Simulation summary

| formula | symmetry | theory | remark | result |
|---|---|---|---|---|
| zinc-blende boron phosphide | - | DFT-r2SCAN | signs depend on the cell's orientation | e14 component of the piezoelectric stress tensor -0.13 C/m2 |
| SrAg2SiSe2S2 | C2 | DFT-r2SCAN | signs depend on the cell's orientation | e14 component of the piezoelectric stress tensor 0.10 C/m2; e16 component of the piezoelectric stress tensor -0.06 C/m2; e21 component of the piezoelectric stress tensor 0.03 C/m2; e22 component of the piezoelectric stress tensor -0.22 C/m2; e23 component of the piezoelectric stress tensor -0.38 C/m2; e25 component of the piezoelectric stress tensor 0.27 C/m2 |
| cubic ordered AlSb0.125As0.875 | F-43m | DFT-r2SCAN | signs depend on the cell's orientation | e14 component of the piezoelectric stress tensor 0.09 C/m2 |
| SrSn3S4 | Pm | r2SCAN+rVV10 and r2SCAN | signs depend on the cell's orientation | e31 component of the piezoelectric stress tensor -0.23 C/m2; e32 component of the piezoelectric stress tensor -0.01 C/m2; e33 component of the piezoelectric stress tensor -0.31 C/m2; e35 component of the piezoelectric stress tensor 0.25 C/m2 |
| Cu3NbTeSe3 | R3m | DFT-r2SCAN | signs depend on the cell's orientation | e15 component of the piezoelectric stress tensor -0.06 C/m2; e22 component of the piezoelectric stress tensor -0.11 C/m2; e31 component of the piezoelectric stress tensor -0.11 C/m2; e33 component of the piezoelectric stress tensor 0.06 C/m2 |
| P2O5 | Fdd2 | DFT-r2SCAN | signs depend on the cell's orientation | e15 component of the piezoelectric stress tensor -0.24 C/m2; e24 component of the piezoelectric stress tensor -0.30 C/m2; e31 component of the piezoelectric stress tensor -0.15 C/m2; e32 component of the piezoelectric stress tensor -0.20 C/m2; e33 component of the piezoelectric stress tensor -0.32 C/m2 |
| triclinic ZnAl2TeSe3 | P1 | r2SCAN+rVV10 and r2SCAN | signs depend on the cell's orientation | e11 component of the piezoelectric stress tensor -0.03 C/m2; e12 component of the piezoelectric stress tensor -0.04 C/m2; e13 component of the piezoelectric stress tensor -0.03 C/m2; e14 component of the piezoelectric stress tensor 0.08 C/m2; e15 component of the piezoelectric stress tensor 0.03 C/m2; e16 component of the piezoelectric stress tensor 0.00 C/m2 |
| orthorhombic CaB3O5(OH) | Pna21 | DFT-r2SCAN | signs depend on the cell's orientation | e15 component of the piezoelectric stress tensor 0.27 C/m2; e24 component of the piezoelectric stress tensor -0.01 C/m2; e31 component of the piezoelectric stress tensor 0.17 C/m2; e32 component of the piezoelectric stress tensor 0.07 C/m2; e33 component of the piezoelectric stress tensor 0.84 C/m2 |
| CuC6N2H4SCl | Ima2 | r2SCAN+rVV10 and r2SCAN | signs depend on the cell's orientation | e15 component of the piezoelectric stress tensor 0.08 C/m2; e24 component of the piezoelectric stress tensor 0.16 C/m2; e31 component of the piezoelectric stress tensor 0.05 C/m2; e32 component of the piezoelectric stress tensor 0.16 C/m2; e33 component of the piezoelectric stress tensor 0.16 C/m2 |
| BiAl(BO3)2 | C2 | DFT-r2SCAN | signs depend on the cell's orientation | e34 component of the piezoelectric stress tensor -0.38 C/m2; e36 component of the piezoelectric stress tensor 0.11 C/m2 |
| monoclinic Pb2NbO2(SeO3)2Cl | P21 | DFT-r2SCAN | signs depend on the cell's orientation | e14 component of the piezoelectric stress tensor 0.20 C/m2; e16 component of the piezoelectric stress tensor 0.18 C/m2; e21 component of the piezoelectric stress tensor 0.25 C/m2; e22 component of the piezoelectric stress tensor 1.03 C/m2; e23 component of the piezoelectric stress tensor 0.45 C/m2; e25 component of the piezoelectric stress tensor 0.15 C/m2 |
| LiGaSi | F-43m | DFT-r2SCAN | signs depend on the cell's orientation | e14 component of the piezoelectric stress tensor 0.13 C/m2 |
| triclinic BaGa2GeSe6 (BGGSe) | P1 | r2SCAN+rVV10 and r2SCAN | signs depend on the cell's orientation | e11 component of the piezoelectric stress tensor -0.09 C/m2; e12 component of the piezoelectric stress tensor -0.02 C/m2; e13 component of the piezoelectric stress tensor 0.01 C/m2; e14 component of the piezoelectric stress tensor -0.17 C/m2; e15 component of the piezoelectric stress tensor -0.29 C/m2; e16 component of the piezoelectric stress tensor -0.04 C/m2 |
| tetragonal CuB2O4 (copper metaborate) | I-42d | r2SCAN and HSE06 | signs depend on the cell's orientation | e14 component of the piezoelectric stress tensor 0.15 C/m2; e36 component of the piezoelectric stress tensor 0.13 C/m2 |
| orthorhombic La2CuSbS5 | Ima2 | DFT-r2SCAN | signs depend on the cell's orientation | e15 component of the piezoelectric stress tensor 1.14 C/m2; e24 component of the piezoelectric stress tensor 0.85 C/m2; e31 component of the piezoelectric stress tensor 0.20 C/m2; e32 component of the piezoelectric stress tensor 0.68 C/m2; e33 component of the piezoelectric stress tensor 1.68 C/m2 |
| tetragonal Cu2InAlS4 | I-42m | DFT-r2SCAN | signs depend on the cell's orientation | e14 component of the piezoelectric stress tensor -0.26 C/m2; e36 component of the piezoelectric stress tensor -0.13 C/m2 |
| monoclinic CuFeAlO4 | P21 | r2SCAN+U and HSE06 | signs depend on the cell's orientation | e14 component of the piezoelectric stress tensor -0.10 C/m2; e16 component of the piezoelectric stress tensor 0.00 C/m2; e21 component of the piezoelectric stress tensor 0.01 C/m2; e22 component of the piezoelectric stress tensor -0.02 C/m2; e23 component of the piezoelectric stress tensor -0.16 C/m2; e25 component of the piezoelectric stress tensor -0.10 C/m2 |
| monoclinic Na2BaSi2O6 | P21 | DFT-r2SCAN | signs depend on the cell's orientation | e14 component of the piezoelectric stress tensor 0.01 C/m2; e16 component of the piezoelectric stress tensor 0.19 C/m2; e21 component of the piezoelectric stress tensor 0.20 C/m2; e22 component of the piezoelectric stress tensor -0.06 C/m2; e23 component of the piezoelectric stress tensor -0.03 C/m2; e25 component of the piezoelectric stress tensor 0.03 C/m2 |
| trigonal LiYMo3O8 | P3m1 | r2SCAN+U and HSE06 | signs depend on the cell's orientation | e15 component of the piezoelectric stress tensor -0.30 C/m2; e22 component of the piezoelectric stress tensor 0.08 C/m2; e31 component of the piezoelectric stress tensor 0.07 C/m2; e33 component of the piezoelectric stress tensor 0.22 C/m2 |
| triclinic BaAg2SiSe3S | P1 | r2SCAN+rVV10 and r2SCAN | signs depend on the cell's orientation | e31 component of the piezoelectric stress tensor -0.06 C/m2; e32 component of the piezoelectric stress tensor 0.13 C/m2; e33 component of the piezoelectric stress tensor 0.07 C/m2; e34 component of the piezoelectric stress tensor -0.01 C/m2; e35 component of the piezoelectric stress tensor -0.05 C/m2; e36 component of the piezoelectric stress tensor -0.02 C/m2 |
| orthorhombic Gd5Lu3O12 | I212121 | r2SCAN and HSE06 | signs depend on the cell's orientation | e14 component of the piezoelectric stress tensor 0.01 C/m2; e25 component of the piezoelectric stress tensor 0.01 C/m2; e36 component of the piezoelectric stress tensor 0.03 C/m2 |
| tetragonal AgCuZnSiTe4 | I-4 | r2SCAN+rVV10 and r2SCAN | signs depend on the cell's orientation | e14 component of the piezoelectric stress tensor -0.02 C/m2; e15 component of the piezoelectric stress tensor -0.02 C/m2; e31 component of the piezoelectric stress tensor -0.02 C/m2; e36 component of the piezoelectric stress tensor -0.05 C/m2 |
| monoclinic HfV2O6 | Cm | r2SCAN+U and HSE06 | signs depend on the cell's orientation | e11 component of the piezoelectric stress tensor -0.24 C/m2; e12 component of the piezoelectric stress tensor 0.42 C/m2; e13 component of the piezoelectric stress tensor -0.02 C/m2; e15 component of the piezoelectric stress tensor 0.69 C/m2; e24 component of the piezoelectric stress tensor 1.19 C/m2; e26 component of the piezoelectric stress tensor 0.48 C/m2 |
| orthorhombic In2Te3 (indium(III) telluride) | Imm2 | r2SCAN+rVV10 and r2SCAN | signs depend on the cell's orientation | e15 component of the piezoelectric stress tensor -0.06 C/m2; e24 component of the piezoelectric stress tensor 0.24 C/m2; e31 component of the piezoelectric stress tensor -0.02 C/m2; e32 component of the piezoelectric stress tensor 0.23 C/m2; e33 component of the piezoelectric stress tensor 0.13 C/m2 |